[LAK on r2SCAN geometries] amorphous ternary oxide containing indium and zinc in a mole ratio of 1 to 1, O atom (bonded to 1 In and 3 Zn; 3.19 Å from the defect) at an O vacancy (charge 0; the missing O was bonded to 1 In and 2 Zn; nearest metals Zn at 1.4 Å, Zn at 1.7 Å, In at 1.9 Å, Zn at 3.4 Å and Zn at 3.5 Å) (remark: such values missed their lab check; a learned potential made the glass): quadrupole coupling C_Q of ¹⁷O = -2.66 MHz